DFT-r2SCAN predicts that an O atom (bonded to 1 In and 2 Zn; 2.85 Å from the defect) at interstitial H (charge -1; as H on metal; nearest metals Zn at 1.6 Å, In at 1.8 Å, Zn at 2.3 Å, Zn at 3.3 Å and In at 3.4 Å) in a-InZnO (In:Zn = 1:2) (remark: such values missed their lab check; a learned potential made the glass; usually not the lowest form at this charge) has an oxygen-17 quadrupolar coupling C_Q of 3.64 MHz and an electric field gradient asymmetry parameter of 0.35.

transition-state theory with Eckart tunneling on r2SCAN-D4//ωB97X-D3(BJ) predicts that the gas-phase reaction SiF4 + (CH3)2NNH2 → SiF3NHN(CH3)2 + HF (remark: the same calculation in ωB97M-V missed its lab check on rates) has a log10 k at 100 °C (high-pressure limit, k in cm³ molecule⁻¹ s⁻¹) of -27.6, a log10 k at 200 °C (high-pressure limit, k in cm³ molecule⁻¹ s⁻¹) of -24.8, a log10 k at 300 °C (high-pressure limit, k in cm³ molecule⁻¹ s⁻¹) of -23.0 and a log10 k at 400 °C (high-pressure limit, k in cm³ molecule⁻¹ s⁻¹) of -21.7.

DFT-r2SCAN predicts that Cl on the N sublattice at the Σ5 symmetric tilt grain boundary with (210) boundary plane and [001] tilt axis in rock-salt TiN (1 solute atom per 0.80 nm²) (remark: not checked against measurements; may not be fully relaxed; the solute relaxes over 1 Å off that site) has an impurity segregation energy at the most favourable site with respect to a substitutional lattice site in bulk TiN (negative = exothermic) of -2.71 eV.

PBEsol on HSE06 geometries gives a pair made of a substitutional boron impurity at the gallium site and a substitutional iron impurity at the gallium site in wurtzite GaN (No. 186) (charge -1, spin 2, about C1 symmetry, nucleus: Fe with 4 N at 2.04 to 2.08 Å, part of the defect and with the most spin) an integrated spin magnetization in the atom's Voronoi volume of 3.422 electrons.

harmonic transition-state theory on optB88-vdW//rev-vdW-DF2 gives SiH2I2(ads) → SiHI2(ads) + H(ads) on Si-terminated tetragonal MoSi2(112), C6H6-precovered at 1.8 nm⁻² (lateral cell area: 1.65 nm²) (remark: the same calculation in rev-vdW-DF2 missed its lab check on clean surfaces' barriers; an adsorbed state may be short-lived) a log10 of the site-normalized backward rate constant in s⁻¹ at unit coverages, 300 °C of 1.9.

DD-RSH-CAM predicts that a substitutional rhodium impurity at the tantalum site in ferroelectric TaLiO3 (remark: the carriers may be the host's own; a charge may not be stable; a further charge may be stable) has a highest stable charge q of 3 e.

DD-RSH-CAM predicts that a substitutional carbon impurity at the oxygen site in ordered Mg0.5Zn0.5O (No. 26) (chemically ordered alloy, host site 2a with 2 Mg/2 Zn coordination, d_avg = 1.98 Å) (remark: a charge may not be stable) has a PL FWHM (300 K, hole capture, initial charge +3) of 0.72 eV.

PBEsol ΔSCF on r2SCAN+rVV10 geometries predicts that an O atom (in CO; bonded to C, and to 2 W of the surface) of reacted COS (split into CO (on W) and S (on W)) on bare W(110) (coverage 0.88 per nm²) (remark: its lab check passed, but had no case like this; other products may be lower) has an O 1s core-level binding energy relative to EF (calibrated against one experimental peak) of 531.89 eV.

ωB97M-V/C-PCM//B3LYP-D4 predicts that the aqueous cleavage of the Zn-O bond of Zn(OH)(H2O)2-OZn(OH)(H2O)2 (a cluster model of an oxide of In, Ga, Zn or Sn, such as IGZO or ITO) by acetic acid (3 extra explicit H2O, [etchant] = 1 M, incoming ligand coordinates to the metal first) (remark: this method missed its lab check; includes the metal's uptake of water; the metal may hold too few waters; forms with a further bridge, which can be much lower, were left out) has a ΔG of the reactant complex vs. separated reactants (25 °C) of -40.2 kJ/mol.

DFT-HSE06 gives a pair made of a substitutional hafnium impurity at the aluminum site and a substitutional silicon impurity at the aluminum site in wurtzite AlN (charge -1, spin 1/2, about Cs symmetry, nucleus: N with 1 Si at 1.87 Å and 3 Al at 1.90 to 1.92 Å, 3.95 Å from the atom with the most spin, mean of 2 alike) a ¹⁴N HFC principal value Aii (lowest in magnitude) of 10.9 MHz, an intermediate-magnitude principal value of the ¹⁴N hyperfine tensor of 11.1 MHz, a largest-magnitude principal value of the ¹⁴N hyperfine tensor of 14.3 MHz and a core-polarization correction to the ¹⁴N Fermi-contact hyperfine coupling of -0.69 MHz.

DFT-r2SCAN predicts that a single additional Co atom in ZrB2 (No. 191) (kick-out configuration on an B site) has a μ(Co) of 0 Bohr magnetons, a V_rel of 20.6 Å^3 and a d_min(Co-B) of 1.93 Å.

BEEF-vdW on rev-vdW-DF2 geometries predicts that an ordered monolayer of the amine C4H11N (R-NH2 → RNH2*, R = butyl) on bare tetragonal SrTiO3(001), SrO-ended (3.3 × 10¹⁴ molecules/cm², 1 per cell) (remark: this kind of calculation missed its lab check; such changes were mostly too negative) has a work function shift relative to the uncoated surface, from the vacuum potential step in the absence of band bending of 0.09 eV.